With r2SCAN, we obtain for hexagonal close-packed tin a unit cell dimension a of 3.404 angstrom, a lattice parameter c of 5.384 angstrom, a density ρ of 7.298 g/cm^3, a mean nearest-neighbour (NN) spacing of 3.333 angstrom and a minimum atomic pair distance r_min of 3.333 angstrom. Measurements on Sn (A5, I41/amd) find a density of 7.3 g/cm³ (298 K).

Calculations on hexagonal ZnAgHf in #187 with PET-MAD-S 1.6 (machine-learned potential) yield a volume per atom of 17.4 Å^3/atom.

With v2-sregTM, we obtain for orthorhombic CuPbSrO2F2 in #63 a calculated energy gap of 0.00 eV.

With PBEsol, we obtain for the (10-10) surface of Eu2PBr in R-3m (3.6 Å film) an electron work function of 3.46 eV.

With PBEsol, we obtain for tetragonal ZnCdGe2As4 in #82 a c44 of 43.94 GPa, a ν_VRH of 0.279, a longitudinal sound velocity v_l (polycrystalline) of 4.460 km s⁻¹, an isotropic aggregate V_S of 2.471 km s⁻¹ and a Debye temperature from elastic constants of 285.2 K.

Calculations on a neutral titanium-site vacancy (V_Ti) (site 1 of 3) in rhombohedral Ti5C3P2 in #166 (supercell of 40 atoms) with r2SCAN yield an average displacement of first-nearest-neighbor atoms away from the defect site of 0.102 angstrom and a max. displacement of host atoms of 0.103 angstrom.

Calculations on a nanosheet of rhombohedral La2GeI2 in #166 (layer count 3) with rev-vdW-DF2 yield a mean nearest-neighbour (NN) spacing of 3.160 angstrom, a thickness between the outermost atoms of 29.02 angstrom and a mean interlayer spacing ⟨d⟩ of 10.78 angstrom.

Calculations on the (100) face of orthorhombic Pd5V in #65 (t_film = 5.8 Å) with optPBE-vdW (remark: doubtful: it includes the strain energy of another functional's geometry) yield a surface formation energy of 1.80 J/m^2.

Calculations on a neutral native lanthanum interstitial (La_i) in trigonal LaSrNaBr6 in #143 (27 atoms per supercell, pure elements as reference) with LDA (remark: doubtful: it includes the strain energy of another functional's geometry) yield an E_form of 1.61 eV.

With HSE06, we obtain for the (010) surface of PtPdTe2Se2 in P21/c (16.3 Å film) (remark: doubtful: it includes the strain energy of another functional's geometry) a surface formation energy of 0.25 J/m^2.

Calculations on a copper substitutional on hafnium (Cu_Hf) in AlB2-type hafnium diboride in #191 (1 out of 8) with r2SCAN yield an average DOS within approximately ±0.4 eV of the Fermi level of 0.141 states/eV per atom.

With MACE-MPA-0 (machine-learned potential), we obtain for the (101) face of tetragonal Zn2Ni3Ti in #123 (t_film = 10.5 Å) a surface formation energy of 1.84 J/m^2.